Computed values

YBi3O6 in No. 121, element: O, temperature: 1200, vacancies: 2 by PET-MAD corrected by r2SCAN, by classical dynamics (remark: from a line fitted to a curved Arrhenius plot) => activation energy of O's diffusion with 2% of its sites empty, in dynamics under a potential corrected by DFT 1.12 eV
infinite-layer SrFeO2 in No. 123, element: O, temperature: 1200, vacancies: 2 by PET-OMat corrected by r2SCAN+U, by classical dynamics (remark: from a line fitted to a curved Arrhenius plot) => activation energy of O's diffusion with 2% of its sites empty, in dynamics under a potential corrected by DFT 1.21 eV
LuBi3O6 in No. 121, element: O, temperature: 1200, vacancies: 2 by PET-MAD corrected by r2SCAN, by classical dynamics (remark: from a line fitted to a curved Arrhenius plot) => activation energy of O's diffusion with 2% of its sites empty, in dynamics under a potential corrected by DFT 0.71 eV
Pb2ThO4 in No. 139, element: O, temperature: 1200, vacancies: 2 by PET-MAD corrected by r2SCAN+U, by classical dynamics (remark: from a line fitted to a curved Arrhenius plot) => activation energy of O's diffusion with 2% of its sites empty, in dynamics under a potential corrected by DFT 0.56 eV